Simulation summary

## 4H-SiC (P63mc), C on Si's site next to interstitial C, 4H polytype, charge -1, spin 1/2, on the quasi-cubic site of Si, about Cs symmetry, nucleus: C with 1 C at 1.58 Å and 3 Si at 1.84 to 1.94 Å, 2.4 Å from the atom with the most spin, mean of 2 alike
DD-PBE0 on HSE06 geometries results
isotropic ¹³C hyperfine coupling constant: 43.9 MHz
b(¹³C) (where A∥ = a + 2b): 3.92 MHz
spin-up minus spin-down electron count in the atom's Voronoi cell: 0.040 electrons